Simulation summary

Calculations on the ligand redistribution WH<sub>2</sub>F<sub>4</sub>(g) + AlH<sub>3</sub>(g) → WH<sub>3</sub>F<sub>3</sub>(g) + AlH<sub>2</sub>F(g) with ωB97X-D3(BJ) yield a W-H distance (new bond in the first product) of 1.72 Å, a W-H Mayer bond order (new bond in the first product) of 0.82, a Hirshfeld charge on the W in the first product of 0.69 e, a Al-F distance (new bond in the second product) of 1.66 Å, a Al-F Mayer bond order (new bond in the second product) of 1.08 and a Hirshfeld charge on the Al in the second product of 0.61 e.